Computed values

Calculations on Nb (Im-3m) (+0.75% biaxial strain in the (001) plane) with LDA yield a density of states N(E) averaged over approximately EF ± 0.2 eV of 1.474 states/eV per atom, a mean magnitude of the group velocity on the Fermi surface of 5.737 10⁵ m/s, a strain energy of 1.327 meV per atom and a half-trace of the in-plane stress tensor (compression negative) of 1.808 GPa.
With r2SCAN, we obtain for osbornite (TiN) a density of states N(E) averaged over approximately EF ± 0.2 eV of 0.409 states/eV per atom, a mean magnitude of the group velocity on the Fermi surface of 7.266 10⁵ m/s, a ħω_p (directional average) of 7.862 eV and a product of resistivity and electron mean free path, averaged over directions of 6.006 10⁻¹⁶ Ω m². In experiments on it, the plasma energy is 7 eV.
With rev-vdW-DF2, we obtain for TaHfC2 (R-3m) (on the lattice of TaNbC2) a density of states N(E) averaged over approximately EF ± 0.2 eV of 0.259 states/eV per atom and a mean magnitude of the group velocity on the Fermi surface of 7.838 10⁵ m/s.
Calculations on TaWSi (P3m1) with PBEsol yield a density of states N(E) averaged over approximately EF ± 0.2 eV of 0.572 states/eV per atom, a mean magnitude of the group velocity on the Fermi surface of 5.127 10⁵ m/s, a ħω_p (directional average) of 5.109 eV, an unscreened plasma energy in the basal plane of 4.918 eV, a c-axis Drude plasma frequency of 5.471 eV and a product of resistivity and electron mean free path, averaged over directions of 10.78 10⁻¹⁶ Ω m².
Calculations on Be (P63/mmc) (-2.4% uniaxial strain along [0001]) with optB88-vdW yield a density of states N(E) averaged over approximately EF ± 0.2 eV of 0.065 states/eV per atom, a ħω_p (directional average) of 5.968 eV, an unscreened plasma energy in the basal plane of 6.354 eV, a c-axis Drude plasma frequency of 5.109 eV, a product of resistivity and electron mean free path, averaged over directions of 17.55 10⁻¹⁶ Ω m² and a ρ0λ within the basal plane of 15.94 10⁻¹⁶ Ω m².
With PBEsol, we obtain for FeB-type TiSi a density of states N(E) averaged over approximately EF ± 0.2 eV of 0.297 states/eV per atom, a Voigt–Reuss–Hill shear modulus of 105.2 GPa, an isotropic Young's modulus in the Voigt–Reuss–Hill (VRH) scheme of 257.6 GPa, a νH of 0.225, a longitudinal acoustic velocity (polycrystalline average) of 8.253 km/s and a polycrystalline shear wave velocity of 4.919 km/s. Measurements on it find a Young's modulus of 214.84 GPa.
With PBE+D3(BJ), we obtain for tr3-CaSi2 a density of states N(E) averaged over approximately EF ± 0.2 eV of 0.234 states/eV per atom, a mean magnitude of the group velocity on the Fermi surface of 4.048 10⁵ m/s, a ħω_p (directional average) of 2.337 eV, an unscreened plasma energy in the basal plane of 2.009 eV, a c-axis Drude plasma frequency of 2.882 eV and a product of resistivity and electron mean free path, averaged over directions of 42.63 10⁻¹⁶ Ω m².
With PBE, we obtain for PdAuSn (I4/mmm) (on the lattice of CuAuSn) a density of states N(E) averaged over approximately EF ± 0.2 eV of 0.452 states/eV per atom.
With r2SCAN, we obtain for LaAl2Ga2 (P-3m1) a density of states N(E) averaged over approximately EF ± 0.2 eV of 0.447 states/eV per atom, a ħω_p (directional average) of 4.429 eV, an unscreened plasma energy in the basal plane of 4.397 eV, a c-axis Drude plasma frequency of 4.492 eV, a product of resistivity and electron mean free path, averaged over directions of 16.89 10⁻¹⁶ Ω m² and a ρ0λ within the basal plane of 16.63 10⁻¹⁶ Ω m².
Calculations on MgAgSb (F-43m) (at 1.5 GPa) with r2SCAN yield a density of states N(E) averaged over approximately EF ± 0.2 eV of 0.110 states/eV per atom.
With PBE, we obtain for Ni2Si (I4/mmm) a density of states N(E) averaged over approximately EF ± 0.2 eV of 0.454 states/eV per atom and a mean magnitude of the group velocity on the Fermi surface of 5.984 10⁵ m/s.
Calculations on rock-salt LaSe (Fm-3m) with r2SCAN+rVV10 yield a density of states N(E) averaged over approximately EF ± 0.2 eV of 0.590 states/eV per atom and a mean magnitude of the group velocity on the Fermi surface of 7.007 10⁵ m/s.
With PBE, we obtain for 1T-LiTiS2 (+0.8% biaxial strain in the (11-20) plane) a density of states N(E) averaged over approximately EF ± 0.2 eV of 0.540 states/eV per atom, a mean magnitude of the group velocity on the Fermi surface of 3.517 10⁵ m/s, a ħω_p (directional average) of 3.637 eV, a product of resistivity and electron mean free path, averaged over directions of 15.01 10⁻¹⁶ Ω m², a strain energy of 1.018 meV per atom and a half-trace of the in-plane stress tensor (compression negative) of 1.162 GPa.
Calculations on NbRh2Al (P4/mmm) with WC yield a density of states N(E) averaged over approximately EF ± 0.2 eV of 0.544 states/eV per atom and a mean magnitude of the group velocity on the Fermi surface of 5.671 10⁵ m/s.
With PBEsol, we obtain for ZrTaCu2 (P-6m2) a density of states N(E) averaged over approximately EF ± 0.2 eV of 0.631 states/eV per atom, a Voigt–Reuss–Hill shear modulus of 40.43 GPa, an isotropic Young's modulus in the Voigt–Reuss–Hill (VRH) scheme of 110.5 GPa, an elastic stiffness c11 of 186.2 GPa, an elastic stiffness c12 of 131.5 GPa and an elastic stiffness c13 of 92.67 GPa.
With r2SCAN, we obtain for Y2C (R-3m) a density of states N(E) averaged over approximately EF ± 0.2 eV of 0.773 states/eV per atom, a mean magnitude of the group velocity on the Fermi surface of 2.290 10⁵ m/s, a ħω_p (directional average) of 2.310 eV, an unscreened plasma energy in the basal plane of 2.644 eV, a c-axis Drude plasma frequency of 1.422 eV and a product of resistivity and electron mean free path, averaged over directions of 21.16 10⁻¹⁶ Ω m².
Calculations on NaCl-type LuS with r2SCAN yield a density of states N(E) averaged over approximately EF ± 0.2 eV of 0.401 states/eV per atom, a mean magnitude of the group velocity on the Fermi surface of 9.733 10⁵ m/s, a Voigt–Reuss–Hill shear modulus of 51.57 GPa, an isotropic Young's modulus in the Voigt–Reuss–Hill (VRH) scheme of 134.0 GPa, an elastic stiffness c11 of 280.1 GPa and an elastic stiffness c12 of 27.02 GPa.
With r2SCAN, we obtain for δ′-NbN (P63/mmc) (+1.2% biaxial strain in the (0001) plane) a density of states N(E) averaged over approximately EF ± 0.2 eV of 0.185 states/eV per atom, a mean magnitude of the group velocity on the Fermi surface of 4.687 10⁵ m/s, a strain energy of 7.054 meV per atom and a half-trace of the in-plane stress tensor (compression negative) of 8.697 GPa.
With LDA, we obtain for TiTaIr2 (P4/mmm) a density of states N(E) averaged over approximately EF ± 0.2 eV of 0.670 states/eV per atom and a mean magnitude of the group velocity on the Fermi surface of 4.133 10⁵ m/s.
Calculations on RuAl6 (R-3) with r2SCAN yield a density of states N(E) averaged over approximately EF ± 0.2 eV of 0.251 states/eV per atom, a Voigt–Reuss–Hill shear modulus of 76.33 GPa, an isotropic Young's modulus in the Voigt–Reuss–Hill (VRH) scheme of 191.3 GPa, an elastic stiffness c11 of 235.1 GPa, an elastic stiffness c12 of 99.48 GPa and an elastic stiffness c13 of 69.45 GPa.
Calculations on B2 ScRu (Pm-3m) with PBE+SOC yield a density of states N(E) averaged over approximately EF ± 0.2 eV of 0.981 states/eV per atom.
Calculations on Au2CuIn (P-6m2) with PBE yield a density of states N(E) averaged over approximately EF ± 0.2 eV of 0.289 states/eV per atom.
Calculations on MnP-type NiSi (Pnma) with PBEsol yield a density of states N(E) averaged over approximately EF ± 0.2 eV of 0.254 states/eV per atom.
Calculations on ScAg2 (I4/mmm) with PBEsol yield a density of states N(E) averaged over approximately EF ± 0.2 eV of 0.401 states/eV per atom, a mean magnitude of the group velocity on the Fermi surface of 5.088 10⁵ m/s, a Voigt–Reuss–Hill shear modulus of 40.45 GPa, an isotropic Young's modulus in the Voigt–Reuss–Hill (VRH) scheme of 107.5 GPa, an elastic stiffness c11 of 124.5 GPa and an elastic stiffness c12 of 105.2 GPa.
Calculations on Ba2N (R-3m) with PBEsol yield a density of states N(E) averaged over approximately EF ± 0.2 eV of 0.668 states/eV per atom, a mean magnitude of the group velocity on the Fermi surface of 2.780 10⁵ m/s, a ħω_p (directional average) of 2.247 eV, an unscreened plasma energy in the basal plane of 2.643 eV, a c-axis Drude plasma frequency of 1.085 eV and a product of resistivity and electron mean free path, averaged over directions of 28.86 10⁻¹⁶ Ω m².
Calculations on InTe (Fm-3m) (-3% biaxial strain in the (111) plane, other dimensions held) with vdW-DF-C09 yield a density of states N(E) averaged over approximately EF ± 0.2 eV of 0.428 states/eV per atom, a mean magnitude of the group velocity on the Fermi surface of 10.65 10⁵ m/s and a half-trace of the in-plane stress tensor (compression negative) of -3.608 GPa.
With PBE, we obtain for CaNi2Ge2 (I4/mmm) a density of states N(E) averaged over approximately EF ± 0.2 eV of 0.613 states/eV per atom.
With LDA+SOC, we obtain for CaCu5 (P6/mmm) (on the lattice of YCu5) a density of states N(E) averaged over approximately EF ± 0.2 eV of 0.423 states/eV per atom.
With PBEsol, we obtain for AlWC2 (P-6m2) a density of states N(E) averaged over approximately EF ± 0.2 eV of 0.236 states/eV per atom, a mean magnitude of the group velocity on the Fermi surface of 7.939 10⁵ m/s, a Voigt–Reuss–Hill shear modulus of 101.1 GPa, an isotropic Young's modulus in the Voigt–Reuss–Hill (VRH) scheme of 266.9 GPa, a ħω_p (directional average) of 6.062 eV and an unscreened plasma energy in the basal plane of 5.521 eV.
With r2SCAN, we obtain for CsCl-type LiAg (+2% biaxial strain in the (110) plane) a density of states N(E) averaged over approximately EF ± 0.2 eV of 0.276 states/eV per atom, a mean magnitude of the group velocity on the Fermi surface of 10.70 10⁵ m/s, a ħω_p (directional average) of 7.622 eV, a product of resistivity and electron mean free path, averaged over directions of 9.960 10⁻¹⁶ Ω m², a strain energy of 2.193 meV per atom and a half-trace of the in-plane stress tensor (compression negative) of 1.226 GPa.
Calculations on ScAg2Al (Fm-3m) with PBEsol yield a density of states N(E) averaged over approximately EF ± 0.2 eV of 0.399 states/eV per atom, a mean magnitude of the group velocity on the Fermi surface of 6.047 10⁵ m/s, a Voigt–Reuss–Hill shear modulus of 32.36 GPa, an isotropic Young's modulus in the Voigt–Reuss–Hill (VRH) scheme of 88.22 GPa, an elastic stiffness c11 of 124.1 GPa and an elastic stiffness c12 of 98.80 GPa.
With PBE, we obtain for D022 TaNi3 (I4/mmm) a density of states N(E) averaged over approximately EF ± 0.2 eV of 0.392 states/eV per atom and a mean magnitude of the group velocity on the Fermi surface of 4.230 10⁵ m/s.